{"compound": "rearranged form of bare monoclinic HfO2(001), after replacing 8.5 O per nm² by S", "system": "reaction O(surface) + 1/2 S2(g) → S(surface) + 1/2 O2(g), 1.05 nm² cell", "method": "RPBE//r2SCAN+rVV10", "remark": "not checked against measurements; a rebuilt layer, which a real surface needn't reach", "avg. reaction energy, zero to current coverage [eV]": 1.99}
{"compound": "Mo(110) precovered with 0.5 ML O in threefold hollow sites (2×1), with 3.6 F/nm² then adsorbed", "system": "reaction HF(g) → F(surface) + 1/2 H2(g), simulation cell with a 1.12 nm² cross-section parallel to the surface", "method": "RPBE//r2SCAN+rVV10", "remark": "r2SCAN+rVV10 missed its lab check", "avg. reaction energy, zero to current coverage [eV]": -0.65}
{"compound": "bromine-modified NiSi(010) (initially bare, 7.1 adsorbed Br/nm², Pnma indexing with b as the smallest lattice constant)", "system": "reaction 1/2 Br2(g) → Br(surface), simulation cell with a 1.13 nm² cross-section parallel to the surface", "method": "rev-vdW-DF2//r2SCAN+rVV10", "remark": "not checked against measurements; a rebuilt layer, which a real surface needn't reach; the starting surface has a lower form", "avg. reaction energy, zero to current coverage [eV]": -1.69, "average reaction energy from 3.5 per nm² to this coverage [eV]": -1.51}
{"compound": "Si(111), with one H on each top Si atom, after adsorbing 5.2 HF per nm²", "system": "reaction HF(g) → HF(surface, split or whole), 1.15 nm² cell", "method": "HSE06//r2SCAN+rVV10", "remark": "r2SCAN+rVV10 missed its lab check on metals; a rebuilt layer, which a real surface needn't reach", "avg. reaction energy, zero to current coverage [eV]": -0.88, "average reaction energy from 3.5 per nm² to this coverage [eV]": -0.77}
{"compound": "initially bare rutile SnO2(110), after replacing 1.6 O per nm² by 2 Cl each", "system": "reaction O(surface) + Cl2(g) → 2 Cl(surface) + 1/2 O2(g), 1.29 nm² cell", "method": "rev-vdW-DF2//r2SCAN+rVV10", "remark": "not checked against measurements; sensitive to the slab's thickness", "avg. reaction energy, zero to current coverage [eV]": -1.31}
{"compound": "originally adsorbate-free Ge(100) with buckled dimer rows in p(2×2) order, with 1.6 Br nm⁻² added by adsorption", "system": "reaction HBr(g) → Br(surface) + 1/2 H2(g), simulation cell with a 1.28 nm² cross-section parallel to the surface", "method": "RPBE//r2SCAN+rVV10", "remark": "r2SCAN+rVV10 missed its lab check on metals", "avg. reaction energy, zero to current coverage [eV]": -1.08}
{"compound": "anatase TiO2(101) following replacement of oxygen by chlorine on the bare surface, 1.7 O/nm² removed and 2 Cl added per O", "system": "reaction O(surface) + Cl2(g) → 2 Cl(surface) + 1/2 O2(g), simulation cell with a 1.16 nm² cross-section parallel to the surface", "method": "rev-vdW-DF2//r2SCAN+rVV10", "remark": "not checked against measurements", "avg. reaction energy, zero to current coverage [eV]": -0.16}
{"compound": "TiN(100), bare before modification, with each of 2.8 N per nm² replaced by 2 O", "system": "reaction N(surface) + 2 H2O(g) → 2 O(surface) + NH3(g) + 1/2 H2(g), simulation cell with a 0.71 nm² cross-section parallel to the surface", "method": "r2SCAN+rVV10", "remark": "not checked against measurements; a rebuilt layer, which a real surface needn't reach", "avg. reaction energy, zero to current coverage [eV]": -1.60, "average reaction energy from 1.4 per nm² to this coverage [eV]": -1.62}
{"compound": "I/Ag(111) with 6.9 I atoms nm⁻² adsorbed on the originally clean surface", "system": "reaction 1/2 I2(g) → I(surface), simulation cell with a 0.86 nm² cross-section parallel to the surface", "method": "RPBE//r2SCAN+rVV10", "remark": "r2SCAN+rVV10 missed its lab check; a rebuilt layer, which a real surface needn't reach", "avg. reaction energy, zero to current coverage [eV]": -0.65, "average reaction energy from 4.6 per nm² to this coverage [eV]": 0.03}
{"compound": "initially bare Si0.5Ge0.5(100), with buckled dimers (p(2×2)), after adsorbing 3.3 Br per nm²", "system": "reaction Br(g) → Br(surface), 1.23 nm² cell", "method": "HSE06//r2SCAN+rVV10", "remark": "r2SCAN+rVV10 missed its lab check on metals; one random arrangement of the alloy", "avg. reaction energy, zero to current coverage [eV]": -3.20}
{"compound": "fluorinated m-ZrO2(001), 7.5 bridging F nm⁻², after an uptake of 5.6 HF nm⁻²", "system": "reaction HF(g) → HF(surface, split or whole), simulation cell with a 1.07 nm² cross-section parallel to the surface", "method": "rev-vdW-DF2//r2SCAN+rVV10", "remark": "not checked against measurements; a rebuilt layer, which a real surface needn't reach", "avg. reaction energy, zero to current coverage [eV]": -1.29, "average reaction energy from 3.7 per nm² to this coverage [eV]": -1.13}
{"compound": "O/Ru(0001) with 4.0 O atoms nm⁻² adsorbed on the originally clean surface", "system": "reaction H2O(g) → O(surface) + H2(g), simulation cell with a 0.76 nm² cross-section parallel to the surface", "method": "rev-vdW-DF2//r2SCAN+rVV10", "remark": "r2SCAN+rVV10 missed its lab check", "avg. reaction energy, zero to current coverage [eV]": -0.71}
{"compound": "α-quartz SiO2(0001) with 9.7 geminal silanols per nm², after replacing 9.7 OH per nm² by Cl", "system": "reaction OH(surface) + 1/2 Cl2(g) → Cl(surface) + 1/2 O2(g) + 1/2 H2(g), simulation cell with a 1.44 nm² cross-section parallel to the surface", "method": "RPBE//r2SCAN+rVV10", "remark": "not checked against measurements; a rebuilt layer, which a real surface needn't reach", "avg. reaction energy, zero to current coverage [eV]": 2.00}
{"compound": "initially bare Ni(111), after adsorbing 6.4 Cl per nm²", "system": "reaction Cl(g) → Cl(surface), 0.62 nm² cell", "method": "rev-vdW-DF2//r2SCAN+rVV10", "remark": "r2SCAN+rVV10 missed its lab check; its electronic state is in doubt", "avg. reaction energy, zero to current coverage [eV]": -3.60}
{"compound": "F-substituted β-Si3N4(0001) (rearranged, initially clean, 1.3 N replaced per nm², 3 F per replaced N)", "system": "reaction N(surface) + 3 HF(g) → 3 F(surface) + NH3(g), simulation cell with a 1.50 nm² cross-section parallel to the surface", "method": "HSE06//r2SCAN+rVV10", "remark": "not checked against measurements; a rebuilt layer, which a real surface needn't reach; its edge-sharing tetrahedra may be unusually reactive", "avg. reaction energy, zero to current coverage [eV]": -8.61, "average reaction energy from 0.7 per nm² to this coverage [eV]": -9.25}
{"compound": "F/Al(100) with 25.1 F atoms nm⁻² adsorbed on the originally clean surface", "system": "reaction F(g) → F(surface), simulation cell with a 1.27 nm² cross-section parallel to the surface", "method": "rev-vdW-DF2//r2SCAN+rVV10", "remark": "r2SCAN+rVV10 missed its lab check; a rebuilt layer, which a real surface needn't reach", "avg. reaction energy, zero to current coverage [eV]": -5.91}